r2SCAN+rVV10 gives the reaction HfCp(NMe2)3 → Hf(C5H5)(NMe2)2* + NMe2* (HfCp(NMe2)3 = (cyclopentadienyl)tris(dimethylamido)hafnium) at a full inhibitor layer of iodoethane (bound by EtI → C2H4* + I* + ½ H2; 2.7 per nm²) on bare W(110) slab (simulation cell cross-section 1.48 nm²) (remark: the inhibitors move aside, over an unknown barrier) a q<sub>Bader</sub> of the reacting W atom at the transition state of 0.32 e, a q<sub>Bader</sub> of the reacting Hf atom at the transition state of 2.29 e and a q<sub>Bader</sub> of the reacting N atom at the transition state of -1.17 e.